[HSE06 hybrid DFT] wurtzite-structure GaN containing 12.5 at.% zinc and 4.17 at.% tungsten relative to total cations, zero stress, single Ga40Zn6W2N48 SQS, monodomain state (remark: not checked against measurements): piezoelectric constant e33 = 0.70 C/m², piezoelectric constant e31 = -0.37 C/m², piezoelectric constant e15 = -0.23 C/m², piezoelectric constant e31,f of a clamped film = -0.57 C/m²
[scalar-relativistic Hartree-Fock] single gas-phase pair of neutral Co and Pb atoms, zero of energy at infinitely separated atoms, lowest electronic state obtained (remark: not checked against measurements): interaction energy (0.35 Å apart) = 7867.5 eV, interaction energy (0.4 Å apart) = 5378.2 eV, interaction energy (0.45 Å apart) = 3806.8 eV, interaction energy (0.5 Å apart) = 2753.2 eV, interaction energy (0.6 Å apart) = 1469.3 eV, interaction energy (0.7 Å apart) = 820.8 eV
[r²SCAN ΔSCF on r²SCAN+rVV10 geometries] hydroxylated monoclinic ZrO2(-111), with 4.5 bridging OH per nm², Zr atom (in C7H12NOZr; bonded to O, N and 5 C, and to 2 O of the surface) of the adsorbed product of the step O-Zr(C5H5)(NMe2)2* + H2O → O-Zr(C5H5)(NMe2)(OH)* + HNMe2 (earlier: ZrCp(NMe2)3 binds at O-H and loses NMe2 as HNMe2), coverage 0.75 per nm² (remark: its lab check passed, but had no case like this; its calibration, in a metal, may not carry over; the product may have lower forms; less sure for a transition metal in a compound): core-level Zr 3d5/2 binding energy (from the vacuum level of the adsorbate-free surface, calibrated to one measured line) = 185.87 eV
[r²SCAN+rVV10] w-Ga0.875Sc0.125N with a 180° domain wall on (11-20), inversion domain boundary of armchair type, one random atomic arrangement on 240 sites, no configurational averaging (remark: not checked against measurements): wall energy = 341 mJ/m², mean barrier for the wall to move one step, held flat = 275 mJ/m²
[r²SCAN ΔSCF on r²SCAN+rVV10 geometries] Si3N4 (amorphous, 4.3 NH2 + 4.3 NH per nm²), I atom (bonded to Si) of intact adsorbed SiH2I2, adsorbate coverage of 0.86 per nm² (remark: its lab check passed, but had no case like this; one small patch, and a learned potential made the glass; the surface is metastable, as it has a lower form; partly dissociated, with a bond stretched by over 18%): core-level I 3d5/2 binding energy (from the vacuum level of the adsorbate-free surface, calibrated to one measured line) = 623.92 eV
[HSE06 hybrid DFT] rhombohedral ZnInGaO4 (R3m), substitutional Mn on the Zn site: distance from the Mn atom to its nearest neighbour, O (charge +3) = 1.70 Å, displacement of the Mn atom from the lattice site (charge +3) = 0.07 Å, distance from the Mn atom to its nearest neighbour, O (charge +2) = 1.81 Å, displacement of the Mn atom from the lattice site (charge +2) = 0.19 Å, distance from the Mn atom to its nearest neighbour, O (charge +1) = 1.89 Å, displacement of the Mn atom from the lattice site (charge +1) = 0.18 Å
[r²SCAN with spin–orbit coupling] nickeline (NiAs) (remark: not checked against measurements; the lattice has imaginary phonons at 295 K in one or more functionals): product ρλ of resistivity and mean free path (constant mean free path, along a) = 8.91 ×10⁻¹⁶ Ω m², product ρλ of resistivity and mean free path (constant mean free path, along c) = 7.88 ×10⁻¹⁶ Ω m², product ρλ of resistivity and mean free path (constant mean free path, averaged over directions) = 8.54 ×10⁻¹⁶ Ω m²
[r²SCAN molecular dynamics] uncovered (-111) face of HfO2 in the monoclinic phase, one impact of a neutral 5 eV H atom, incident along the normal, aimed at a point 0.1 Å from the highest Hf atom, on a line that passes 1.69 Å from O at the top and 0.10 Å from Hf 0.9 Å below the top, slab at 0 K (remark: not checked against measurements; one trajectory, not a mean): number of the slab's bonds left broken = 0.00
[ωB97M-V//ωB97X-D3(BJ)] gaseous Nb(OH)3, name: trihydroxoniobium (remark: not checked against measurements; a ground state's spin is unsure): vertical ionization energy = 6.44 eV, adiabatic ionization energy = 6.37 eV, adiabatic electron affinity = 0.28 eV
[rev-vdW-DF2] α-SiO2(0001) (quartz) bearing 9.7 geminal Si-OH groups per nm², ordered monolayer of the silanetriol C11H24O3Si (O-H* + R-Si(OH)3 → O-Si(OH)2R* + H2O, R = undec-10-enyl), 3.25 × 10¹⁴ molecules/cm², 2 per cell (remark: this kind of calculation missed its lab check; such tilts were far too large; the silanes aren't cross-linked; includes a rearrangement of the surface): mean tilt of the tails from the surface normal = 54 degrees
[r²SCAN-D4//ωB97X-D3(BJ)] gas-phase dissociative ionization e⁻ + Ta(NtBu)(NH2)2 → Ta(NH2)2 + NtBu⁺ (rearranged) + 2 e⁻ (remark: not checked against measurements): thermochemical threshold energy at 0 K = 11.92 eV
[detailed balance with unit sticking on rev-vdW-DF2] SiH2Cl2/NiSi(111) with mixed Ni/Si termination (remark: this method missed its lab check on binding energies): log10 of the desorption rate constant in s⁻¹ (200 °C) = 12.0, log10 of the desorption rate constant in s⁻¹ (300 °C) = 12.5, log10 of the desorption rate constant in s⁻¹ (400 °C) = 12.9
[a collision-limit estimate on PBE0-D3(BJ)] gas-phase reaction [InH2Me]2 → 2 InH2Me (remark: not checked against measurements): log10 of an upper bound on the high-pressure rate constant in s⁻¹ (200 °C) = 7.4, log10 of an upper bound on the high-pressure rate constant in s⁻¹ (300 °C) = 9.3, log10 of an upper bound on the high-pressure rate constant in s⁻¹ (400 °C) = 10.7
[HSE06 hybrid DFT] Al2O3 on In0.5Ga0.5As(110), Ga atom (bonded to 1 O at 2.12 Å and 3 As at 2.42 to 2.57 Å; 1.0 Å into the In0.5Ga0.5As from the interface) in a stack (remark: one small model of the interface; the alloy is an ordered stand-in): intrinsic-atomic-orbital (IAO) charge of Ga (ground state) = 0.31 e
[HSE06-D3(BJ)//r²SCAN+rVV10] Si(100)-(2×1), with one H on each dimer atom, etch step (*Ge)2(*GeH)SiF + HF(g) + H2O(g) → (*Ge)2SiF2 + *GeH2 + H2O(g) (HF breaking the Si-Ge dimer bond, with H2O as the proton's relay; Ge in place of three of the site's Si neighbours), 1.18 nm² cell (remark: r2SCAN+rVV10 missed its lab check on barriers; a higher saddle may lie on the way; a lower path may exist; the saddle covers only a later part of the step; the saddle covers only part of the step): reverse barrier (from the adsorbed products) = 1.66 eV
[rev-vdW-DF2] reaction Ru(EtCp)2* → Ru(cyclo[C(CHCH3)CHCHCHCH])(EtCp)* + H* on Al-terminated RuAl(100) (remark: this method missed its lab check): activation barrier from the adsorbed reactant = 1.18 eV, energy of the transition state relative to the gas-phase reactant = 0.44 eV